[r2SCAN+rVV10] Cu₂InGaTe₄ (No. 82): shear elastic modulus = 24 GPa, E = 64 GPa
[r²SCAN] L21 Co₂TiGe: shear elastic modulus = 99 GPa, E = 256 GPa
[r²SCAN] half-Heusler TiFeSb: shear elastic modulus = 65 GPa, E = 160 GPa
[r²SCAN] La2Co2O3Te2 (I4/mmm): shear elastic modulus = 40 GPa, E = 104 GPa